{"formula": "substitutional Ti on an Zn site with added H near the amorphous Al2O3/amorphous InGaZn4O7 interface", "case": "d_int = 2.3 Å (in a-InGaZn4O7, from interface #1)", "xc": "TASK", "remark": "one site in one model; a metastable level in HSE06; the glass itself may hold the carrier; includes a wider rearrangement of the stack; a lower state of another sort isn't counted; the same calculation in HSE06 missed its lab check", "+2/+1 trap level above the valence band edge of amorphous InGaZn4O7 [eV]": 1.80}
{"formula": "Mo(110)/amorphous Al2O3/Mo(110) with an excess of 6.2 O atoms nm⁻²", "case": "mean line of the regular Al atoms 3 to 5.5 Å from the metal in the amorphous Al2O3 in a stack", "xc": "PBEsol ΔSCF on r2SCAN geometries", "remark": "one small model of the interface; the stack has a lower, rebuilt form; the oxide's binding energies are probably too high", "EB(Al 2p) relative to EF, calibrated to one measured peak [eV]": 75.36}
{"formula": "Re–Re pair (neutral atoms, isolated)", "case": "lowest electronic state found, relative to the separated-atom limit", "xc": "scalar-relativistic PBE0", "remark": "not checked against measurements; lacks spin-orbit coupling, which matters here", "V(r = 1.1 Å) [eV]": 165.0, "V(r = 1.2 Å) [eV]": 98.35, "V(r = 1.3 Å) [eV]": 57.57, "V(r = 1.4 Å) [eV]": 32.37, "V(r = 1.5 Å) [eV]": 17.09, "V(r = 1.6 Å) [eV]": 8.017}
{"formula": "adatom-bearing Ru(0001)", "case": "reaction Ru(CO)3* → Ru(CO)3(g) at the added Ru atom (originally bonded to 3 Ru), surface unit cell of 1.57 nm²", "xc": "r2SCAN+rVV10", "remark": "not checked against measurements; a state may be metastable; its electronic state is in doubt", "etch product desorption energy [eV]": 4.20}
{"formula": "isolated neutral Ni–Hg diatomic system", "case": "lowest electronic state found, relative to the separated-atom limit", "xc": "scalar-relativistic MP2", "remark": "not checked against measurements; less sure, as one determinant describes the pair poorly", "V(r = 1.8 Å) [eV]": 4.750}
{"formula": "Al substituting for Ta in a stack of amorphous Al2O3 sandwiched between TaN(001) electrodes, with 4.8 nm⁻² of excess O", "case": "at interface 1 in the electrode's terminating plane, bound to 5 N + 1 O, defect density 8.0×10¹³ per cm²", "xc": "HSE06", "remark": "one site in one model; a hybrid's energy for a metal is a doubtful reference; not checked against measurements", "formation energy at the electrode's Fermi level (against fcc Al and bcc Ta) [eV]": -0.35}
{"formula": "low-density a-InGaZnO4 model with ρ = 5.53 g·cm⁻³", "case": "O atom (bonded to 1 In, 1 Ga and 2 Zn; to 1 Ga and 2 Zn without the defect; 3.70 Å from the defect) at an O vacancy (charge +2; the missing O was bonded to 2 In and 2 Zn; nearest metals In at 2.0 Å, Zn at 2.5 Å, In at 2.6 Å, Zn at 3.1 Å and Zn at 3.3 Å)", "xc": "r²SCAN", "remark": "not checked against measurements; a learned potential made the glass; includes a lasting rearrangement of the glass; without the cell's charged background, about 0.2 eV higher per unit of positive charge; with the core hole its sign may differ", "initial-state oxygen 1s core-electron binding energy minus its mean value in the film without defects [eV]": 0.79, "defect-induced initial-state shift in the O 1s binding energy of the same atom [eV]": -0.06}
{"formula": "aqueous-phase scission of the germanium–oxygen bond in GeH2(SiH3)-OH (a molecular model for SiGe) by the F⁻ ion", "case": "with 3 extra explicit water molecules and 1 M etchant, via an associative route other than the lowest route identified", "xc": "LC-ωPBE-D3(BJ)/SMD//B3LYP-D4", "remark": "this method missed its lab check; rough, as a constrained structure stands in for a saddle", "Gibbs free energy barrier at 25 °C (largest rise from the reactants or any preceding minimum) [kJ/mol]": 91.2}
{"formula": "a-In2O3", "case": "O atom (bonded to 5 In; 2.94 Å from the defect) at an O vacancy holding one H (charge +1; as H on metal; the missing O was bonded to 3 In; nearest metals In at 1.9 Å, In at 2.0 Å, In at 2.9 Å, In at 3.6 Å and In at 3.7 Å)", "xc": "LAK on r2SCAN geometries", "remark": "such values missed their lab check; a learned potential made the glass", "C_Q(¹⁷O) [MHz]": -1.49}
{"formula": "CH3C(CH)N adsorbed on Co/Si-terminated CoSi(100)", "xc": "RPBE//rev-vdW-DF2", "remark": "the same calculation in rev-vdW-DF2 missed its lab check", "formation energy taking CH4(g), NH3(g) and H2(g) as reference states [eV]": 4.23}
{"formula": "Si substituting for W at the coincidence interface of tetragonal WSi2(110) with Si-terminated 3C-SiC(111)", "case": "substituting on the most compressed W site, one antisite atom per 0.71 nm², matched at 4:9 surface cells, rotated by 0.2°, SiC strained by -1.7% and -2.5%", "xc": "r²SCAN", "remark": "not checked against measurements; an idealized interface, with no sites tried inside the SiC", "segregation energy relative to a substitutional site in bulk WSi2 (negative = favorable segregation) [eV]": -2.40}
{"formula": "amorphous Al2O3 with 7.2×10¹⁴ OH/cm²", "case": "MoO2Cl2 adsorbed on a full inhibitor layer of CF3C2H4SH (bound by CF3C2H4SH + OH* → C3H4SF3* + H2O; 2.7 per nm²), supercell area 1.11 nm², p_gas = 10 Pa", "xc": "transition-state theory on rev-vdW-DF2//r2SCAN+rVV10", "remark": "not checked against measurements; one patch of a glass that a learned potential made; the slab has a lower form; with estimated vibrations", "lg θeq for molecular adsorption at 400 °C, with no reactions considered": -5.3}
{"formula": "clean m-HfO2(001)", "case": "Cl atom (bonded to 2 Hf of the surface) of reacted SiMe3Cl (split into C3H9Si (on O) and Cl (on Hf)), surface coverage 0.95 nm⁻²", "xc": "PBEsol ΔSCF on r2SCAN+rVV10 geometries", "remark": "its lab check passed, but had no case like this; the surface is metastable, as it has a lower form; other products may be lower", "Cl 2p3/2 XPS binding energy referred to the vacuum level of the surface before adsorption and calibrated to a single measured peak [eV]": 204.37}
{"formula": "reaction Cu(acac)2* → Cu(acac)* + acac* on Al-terminated θ-CuAl2(001) precovered with 15.9 Al per nm²", "case": "1.83 nm² cell, acac: acetylacetonate", "xc": "harmonic transition-state theory on rev-vdW-DF2", "remark": "this method missed its lab check on clean surfaces' barriers; a bond is so stretched that an adsorbate may be little more than its pieces; an adsorbed state may be short-lived; it may split as it lands; the saddle is mainly another motion than the bond's breaking; may be too fast, as any rise to the separated fragments isn't counted", "log10 k_fwd (s⁻¹) at 200 °C": 12.2, "log10 k_fwd (s⁻¹) at 300 °C": 12.3, "log10 k_fwd (s⁻¹) at 400 °C": 12.3}
{"formula": "CaF2", "sg": "Fm-3m", "case": "Si_F", "xc": "r²SCAN", "remark": "the spin is unsure", "number of unpaired electrons (q = -2)": 1, "number of unpaired electrons (q = -3)": 0.0, "local magnetic moment on the Si atom in charge state +2, within its PAW sphere [μB]": 0.28, "local magnetic moment on the Si atom in charge state 0, within its PAW sphere [μB]": 0.28, "local magnetic moment on the Si atom in charge state -1, within its PAW sphere [μB]": 0.54, "local magnetic moment on the Si atom in charge state -2, within its PAW sphere [μB]": 0.26}
{"formula": "hydroxylated α-cristobalite SiO2(101) (single silanols, 4.9 OH/nm²)", "case": "reaction O-GaMe2* + NH2 → O-GaMe(CH2)* + NH3 (hydrogen abstraction by a radical; following O-H* + GaMe3 → O-GaMe2* + CH4; the grafted Ga is bonded to one O and one OH of the surface), 1.63 nm² surface cell", "xc": "transition-state theory on RPBE//r2SCAN+rVV10", "remark": "not checked against measurements; a lower path may exist; depends by tenths of an eV on whether the radical is hydrogen-bonded; depends on whether the radical takes a hydrogen bond", "log10 of the pseudo-first-order rate constant (s⁻¹) for reaction of a free site with the gas at 1 Torr and 100 °C": -0.9, "log10 of the pseudo-first-order rate constant (s⁻¹) for reaction of a free site with the gas at 1 Torr and 200 °C": -0.1, "log10 of the pseudo-first-order rate constant (s⁻¹) for reaction of a free site with the gas at 1 Torr and 300 °C": 0.4, "log10 of the pseudo-first-order rate constant (s⁻¹) for reaction of a free site with the gas at 1 Torr and 400 °C": 0.8, "base-10 logarithm of the forward reaction rate constant (s⁻¹) from the adsorbed complex at 100 °C": 6.5, "base-10 logarithm of the forward reaction rate constant (s⁻¹) from the adsorbed complex at 200 °C": 7.7}
{"formula": "Pca2₁ ZrO2 with 6.25% La on cation sites and 3.12% H on anion sites", "case": "at zero stress, single quasirandom Zr30La2O62H2 supercell without domain walls, tensor axes: 1 long axis, 3 along P (P = 0 in fluorite)", "xc": "LDA", "remark": "not checked against measurements", "piezoelectric coefficient e33 [C m⁻²]": -1.78, "piezoelectric coefficient e31 [C m⁻²]": -1.20, "piezoelectric coefficient e32 [C m⁻²]": -1.62, "piezoelectric coefficient e15 [C m⁻²]": -0.17, "piezoelectric coefficient e24 [C m⁻²]": 0.68}
{"formula": "amorphous Si3N4 with 4.3×10¹⁴ cm⁻² NH2 and 4.3×10¹⁴ cm⁻² NH", "case": "RuO4 adsorbed on a full inhibitor layer of benzotriazole (bound by benzotriazole + NH2* → C6H4N3* + NH3; 3.4 per nm²), 1.16 nm² surface unit cell", "xc": "transition-state theory on HSE06-D3(BJ)//r2SCAN+rVV10", "remark": "not checked against measurements; one patch of a glass that a learned potential made; the slab has a lower form; with estimated vibrations", "Arrhenius desorption activation energy of the intact molecule at 250 °C [eV]": 0.53, "log10 of the rate constant for non-dissociative desorption in s⁻¹ at 150 °C": 9.1, "log10 of the rate constant for non-dissociative desorption in s⁻¹ at 250 °C": 10.3, "log10 of the rate constant for non-dissociative desorption in s⁻¹ at 350 °C": 11.1}
{"formula": "glassy phosphosilicate network of composition Si32P4O74 with 0.125 P atoms per Si", "case": "reaction P-O + HF → P-F + H-O of one molecule with one P-O bond, one site chosen for a low-lying TS, d(P–O) = 1.58 Å, ∠P–O–P = 132°, 4 O on the attacked P, 2 P on the leaving O", "xc": "PBE0-D3(BJ) on r2SCAN+rVV10 geometries", "remark": "the glass is a bond-switching model; the highest of 3 saddles; the H passes by way of another atom; a higher saddle may lie on the way", "calculated supercell bandgap at the Γ point in the transition state [eV]": 6.85}
{"formula": "oxygen atom at a regular site near the amorphous HfO2/amorphous InGa3Zn2O8 interface", "case": "3.4 Å into the amorphous HfO2 from interface 1, total charge +1, reaction: O-H → H on another O, sought towards the channel's middle", "xc": "r2SCAN + harmonic transition-state theory", "remark": "one path at one site in one model; an end point may not be fully relaxed; may include a change elsewhere in the stack; the path dips below its end; only H's modes are counted; no tunnelling; not checked against measurements", "reverse-rate isotope ratio, H over D, at T = 125 °C": 1.5, "reverse-rate isotope ratio, H over D, at T = 400 °C": 1.4}
{"formula": "(La, Sc) co-doped Ruddlesden-Popper Sr2TiO4 (2 La on Sr sites and 2 Sc on Ti sites per 4 formula units)", "case": "lowest arrangement found, stress-free, space group Pc, the ideal Ruddlesden-Popper cell's axes a ≤ b, single domain at 0 K and fixed strain", "xc": "PBEsol", "remark": "the same calculation in r2SCAN+rVV10 missed its lab check", "lowest principal value of the static dielectric constant κ": 20.1, "second-largest principal static dielectric constant": 27.8, "largest principal static dielectric constant": 32.3}
{"formula": "Si(100) 2×1 with both atoms of every dimer bearing one H", "case": "etch step (*Ge)2(*SiH)SiF + HF(g) + H2O(g) → (*Ge)(*SiH)SiF2 + *GeH + H2O(g) (HF breaking the Si-Ge back bond, with H2O as the proton's relay; Ge in place of two of the site's Si neighbours), surface unit cell of 1.18 nm²", "xc": "RPBE//r2SCAN+rVV10", "remark": "r2SCAN+rVV10 missed its lab check on barriers; a higher saddle may lie on the way; the saddle covers only a later part of the step; the saddle covers only part of the step", "Ea,rev (from the adsorbed products) [eV]": 1.23}
{"formula": "elementary step SiClN(CH3)2* → SiN(CH3)2* + Cl* on the Ni-terminated (100) surface of δ-Ni2Si (axes b < a < c)", "xc": "RPBE//rev-vdW-DF2", "activation energy from the adsorbed reactant [eV]": 0.25}
{"formula": "gas-phase dissociation AlMe2(OAc) → AlMe2 + OAc", "xc": "r2SCAN-D4//ωB97X-D3(BJ)", "remark": "not checked against measurements", "bond dissociation energy D_0 [eV]": 5.61}
{"formula": "oxygen vacancy (V_O) in a-Ga2O3", "case": "180-atom model no. 7, EF = E_CBM, chemical potential from ½O2", "xc": "r²SCAN", "remark": "a learned potential made the glass; not checked against measurements", "E_form (q = +2, most stable site) [eV]": 2.86}
{"formula": "Si2N2O", "sg": "Cmc21", "case": "O_N-V_N pair, defect charge +1, electron spin 1/2, point symmetry ~C1", "xc": "PBEsol on HSE06 geometries", "remark": "this charge is never the stable one", "sum of N atomic spin populations [electrons]": 0.18, "sum of O atomic spin populations [electrons]": 0.14, "sum of Si atomic spin populations [electrons]": 0.67}
{"formula": "Σ7 (21-30)[0001] symmetric tilt grain boundary in hcp Ti", "xc": "LDA + Landauer transport", "remark": "the same calculation in r2SCAN missed its lab check; a lower structure may exist; may depend on the cell's size; its magnetic state is unsure", "resistance-area product [fΩ m²]": 2.23, "R̄ [%]": 58.7, "area-normalized Landauer conductance [×10¹⁵ S/m²]": 0.2635}
{"formula": "substrate-free ZrO2 film 2 cation layers thick, cut parallel to the (111) plane of the monoclinic P21/c crystal", "case": "with 4 adsorbed H2O per face in a 49 Å² surface unit cell", "xc": "one-shot HSE06 on r2SCAN+rVV10 orbitals and geometries", "remark": "not checked against measurements; sensitive to the arrangement of H", "ionisation energy change ΔIE from the bare film (bulk band-edge reference, two-face average) [eV]": -0.75}
{"formula": "gaseous PtMe⁺", "case": "singlet, cation of: methylplatinum", "xc": "ωB97X-D3(BJ)", "remark": "lacks the spin-orbit correction", "distance between Pt and C [angstrom]": 1.996}
{"formula": "gaseous Ni(allyl)2", "case": "name: bis(allyl)nickel", "xc": "PBE0-D3(BJ)//ωB97X-D3(BJ)", "remark": "not checked against measurements; the double hybrid and the other functionals disagree", "adiabatic ionisation energy [eV]": 7.25}
{"formula": "tetragonal (P42/nmc) HfO2 doped with 9.38 at.% Ce (cation basis)", "case": "unstressed, disorder represented by a single Hf29Ce3O64 quasirandom cell", "xc": "r2SCAN+rVV10", "remark": "not checked against measurements", "calculated bandgap (counting any defect levels) [eV]": 2.61}
{"formula": "the gas-phase ion-pair formation e⁻ + InMe2(OiPr) → InMe(OiPr)⁺ + CH3⁻ + e⁻", "xc": "CCSD(T)//ωB97X-D3(BJ)", "remark": "not checked against measurements", "thermodynamic energy threshold E_thr at 0 K [eV]": 8.98}